Compound & Symmetry & Functional & Refractive index n at 589 nm with electron-hole interaction \\
\hline
Zn2HfSiO6 & R3 & HSE06+BSE & 2.088 \\